substrate-free ZrO2 film with a thickness of 8 cation layers, cut parallel to the (011) plane of the polar Pca21 crystal, polar axis c, with 3 HCl taken up on each face per 38 Å² cell by one-shot HSE06 on r2SCAN+rVV10 orbitals and geometries (remark: not checked against measurements; it may have no barrier to the lower form; sensitive to the arrangement of H; only metastable; the k-mesh can miss a band edge) => electron affinity (from the bulk band edge, polarization's negative face) 3.61 eV